{"compound": "hexagonal BaNi2Al9", "space_group": "P6/mmm", "method": "r2SCAN", "ΔHf [eV/atom]": -0.40}
{"compound": "LiTi2N3", "space_group": "Cmcm", "method": "PBE", "ΔHf [eV/atom]": -1.35}
{"compound": "triclinic NaAg4Mn2Cl12", "space_group": "P-1", "method": "r²SCAN+U+rVV10", "ΔHf [eV/atom]": -1.01}
{"compound": "Ba2Fe2Al2H13", "space_group": "P312", "method": "r2SCAN", "ΔHf [eV/atom]": -0.30}
{"compound": "monoclinic Fe2O(PO4)", "space_group": "C2/c", "method": "PBE0", "ΔHf [eV/atom]": -2.06}
{"compound": "orthorhombic NaMnTe2", "space_group": "I212121", "method": "r2SCAN", "ΔHf [eV/atom]": -0.62}
{"compound": "tetragonal NaBiV2O6", "space_group": "P4mm", "method": "r²SCAN+rVV10", "ΔHf [eV/atom]": -2.29}
{"compound": "cubic Pt6Cu2B", "space_group": "Fm-3m", "method": "PBE", "ΔHf [eV/atom]": -0.14}